LAK on r2SCAN geometries run on amorphous phase of In-Ga-Zn-O with 2:1:1 cation stoichiometry, O atom (bonded to 2 Ga; to 1 In and 2 Ga without the defect; 2.58 Å from the defect) at an O vacancy with one H 3.7 Å away (charge -1; as H on metal; the missing O was bonded to 1 In, 1 Ga and 1 Zn; the metals nearest to the vacant site are In at 2.2 Å, In at 2.6 Å, Ga at 3.3 Å, Zn at 3.6 Å and Ga at 3.8 Å) (remark: such values missed their lab check; a learned potential made the glass; it may ionize in a larger cell; metals trap two of the electrons, and in HSE06 such forms are almost never as stable as charge +1; includes a lasting rearrangement of the glass) finished: ¹⁷O QCC (C_Q) = 3.95 MHz
PBEsol on HSE06 geometries run on ordered Hf0.5Zr0.5O2 (space group Pc), yttrium–scandium defect pair (Y(Hf)–Sc(Hf)), polar orthorhombic phase, Hf and Zr in alternate (001) planes, charge -1, spin 1/2, about C1 symmetry, nucleus: Zr with 7 O at 2.04 to 2.24 Å, 2.14 Å from the atom with the most spin (remark: this charge is never the stable one; the isotropic part lacks core polarization) finished: axial hyperfine parameter b of ⁹¹Zr (defined by A∥ = a + 2b) = 0.29 MHz
DD-RSH-CAM run on ordered In0.125Al0.875N (space group Cm), cerium-for-aluminum substitution, ordered alloy, Wyckoff position 2a, coordinated by 4 N at an average distance of 1.91 Å (remark: not checked against measurements) finished: q_max (stable charge states) = 1 e, lower end of the stable charge-state range = 0.00 e
r2SCAN run on amorphous In-Ga-Zn oxide (In:Ga:Zn = 5:1:6), O atom (neighbours Ga at 1.84 Å (which has 4 O), Zn at 2.01 Å (4 O), In at 2.11 Å (5 O); 3.6 Å from the defect) at an O vacancy holding one H (charge -1; as H on metal; the missing O was bonded to 4 Zn; nearest metals Zn at 1.8 Å, Zn at 1.9 Å, Zn at 2.1 Å, Zn at 2.1 Å and Ga at 3.5 Å) (remark: not checked against measurements; a learned potential made the glass; it may ionize in a larger cell; metals trap two of the electrons, and in HSE06 such forms are almost never as stable as charge +1; without the cell's charged background, about 0.2 eV higher per unit of positive charge; with the core hole its sign may differ) finished: initial-state ΔBE(O 1s) vs. the O mean in the defect-free film = 0.14 eV, ΔE_B(O 1s, initial state) with respect to the same site in the defect-free cell = -0.75 eV
ωB97M-V/SMD//B3LYP-D4 run on first-formed intermediate in the aqueous reaction of HF with the TiO2 model cluster Ti(OH)3-OTi(OH)3 that cleaves the titanium–oxygen bond, no further explicit waters, etchant at 1 mol/L, a path on which the metal first binds the new group; at this point: with the bond whole and a new group other than water on the metal finished: WBI of the Ti–O bond to the leaving group = 0.85, q_IAO(central Ti) = 1.56 e, intrinsic atomic orbital (IAO) charge of the departing oxygen = -0.75 e, new-bond Ti–F Wiberg index = 0.77
r2SCAN ΔSCF run on In-Zn-O in the amorphous phase (In:Zn at. ratio 1:5), Zn atom (neighbours O at 1.88, 1.89 and 1.89 Å; nearest metal Zn at 2.74 Å; 2.58 Å from the defect) at an O vacancy (charge +2; the missing O was bonded to 2 In and 2 Zn; nearest metals Zn at 2.0 Å, In at 2.4 Å, Zn at 2.6 Å, In at 2.9 Å and Zn at 3.3 Å) (remark: not checked against measurements; a learned potential made the glass; without the cell's charged background, about 0.2 eV higher per unit of positive charge) finished: Zn 2p BE shift vs. mean Zn BE of the defect-free film = 0.69 eV
PBEsol run on Sn substituting for Ir at the Σ5 (310)[001] symmetric tilt grain boundary in CsCl-type IrAl, one solute atom per 0.85 nm² (remark: not checked against measurements) finished: Δ(2γ_int) per solute atom in the Rice-Wang model, solute at its most stable site on either fracture surface (negative = embrittling) = -2.56 eV
r2SCAN run on an extra S atom in amorphous Ti42Si8N50, mean over cells (remark: not checked against measurements; the glass itself settled at a site, which makes this unsure; a most stable site has a host atom moved to another place, and a lower one may have been missed; a cell of the glass isn't fully settled; a site's energy may be too low, if the glass itself settled; a learned potential made the glass) finished: zero-point correction to the solution energy at the most stable site (from triplet S2 gas) = 0.03 eV
optB88-vdW//rev-vdW-DF2 run on reaction Ir(MeCp)(cod)* + O* → Ir(cod)* + cyclo[C(CH3)(O)CHCHCHCH]* on Ir(111) precovered with 5.0 O per nm², 1.61 nm² cell, cod: 1,5-cyclooctadiene (remark: the same calculation in rev-vdW-DF2 missed its lab check on clean surfaces' barriers; the barrier may be too high, as the path starts above the reactants' lowest state; the path may rise further; only an estimate, as no saddle converged) finished: activation energy E_a (reference: reactants adsorbed separately) = 2.23 eV
optB86b-vdW on r2SCAN geometries run on gold dialuminide (space group Fm-3m), Ga solute, chemical potentials bounded by the elemental phases or spontaneous vacancy formation, competing compounds not considered (remark: the same calculation in r2SCAN missed its lab check) finished: Q (V_Al mechanism, equilibrium, Au-rich, from the most stable site) = 1.91 eV, equilibrium activation energy for diffusion by the Al vacancy mechanism, relative to its most stable site (Al-rich limit) = 2.88 eV
r2SCAN run on amorphous phase of In-Ga-Zn-O with 3:2:1 cation stoichiometry, O atom (neighbours Ga at 1.87 Å (which has 5 O), In at 2.22 Å (6 O), In at 2.24 Å (5 O), In at 2.28 Å (5 O); 2.54 Å from the defect) at interstitial H (charge -1; as H on metal; nearest metals In at 1.8 Å, Ga at 2.4 Å, Ga at 2.9 Å, In at 2.9 Å and Zn at 3.0 Å) (remark: such values missed their lab check; a learned potential made the glass; usually not the lowest form at this charge) finished: ¹⁷O QCC (C_Q) = 1.51 MHz, η (EFG) = 0.63
HSE06 run on an O vacancy with added NH near the interface of amorphous HfO2 on amorphous In2O3, 2.4 Å into the amorphous In2O3 from interface 1 (remark: one site in one model; the passivant doesn't stay bonded at the defect; the defect moves or rebonds away from this site) finished: net magnetic moment (spin only) in charge state +6 = 0.00 μB
RPBE on r2SCAN geometries run on Ru2Al3 (space group I4/mmm), vacancy-assisted silicon migration, from substitutional Si on the Ru sublattice plus an Ru vacancy, the most stable pair having Si on an Al site (remark: not checked against measurements; may not be converged with the cell's size; the host rearranges differently round the pair and the lone vacancy) finished: E_b(solute–vacancy), with E_b > 0 for attraction = 1.11 eV
ωB97M-V//ωB97X-D3(BJ) run on gas-phase dissociative ionization e⁻ + FeCpMe(CO)2 → FeCpMe(CO)⁺ + CO + 2 e⁻ (remark: not checked against measurements; a ground state's spin is unsure) finished: 0 K thermochemical threshold energy = 8.26 eV
HSE06 (partly with r2SCAN force constants) + T-matrix and Boltzmann transport run on zincite (zinc monoxide), palladium-for-zinc substitution, charge state +1, 3 unpaired electrons, free-carrier scattering neglected, defect concentration 1 × 10²⁰ cm⁻³ (remark: the same calculation in r2SCAN missed its lab check on dopants that give free carriers; leaves out scattering by the defect's spin or reorientation; the longest shear waves are probably too slow) finished: average phonon-defect scattering rate at 0.5 THz due to the mass difference only = 0.0044 ns⁻¹, average phonon-defect scattering rate at 1 THz due to the mass difference only = 0.072 ns⁻¹
HSE06 on r2SCAN geometries run on In-Zn-O in the amorphous phase (In:Zn at. ratio 1:3), O atom (bonded to 3 In and 1 Zn; 2.72 Å from the defect) at an O vacancy holding one H (charge -1; as H on metal; the missing O was bonded to 1 In and 3 Zn; nearest metals Zn at 1.3 Å, In at 2.0 Å, Zn at 2.1 Å, Zn at 2.3 Å and Zn at 3.1 Å) (remark: such values missed their lab check; a learned potential made the glass; it may ionize in a larger cell; metals trap two of the electrons, and in HSE06 such forms are almost never as stable as charge +1) finished: ¹⁷O QCC (C_Q) = 1.74 MHz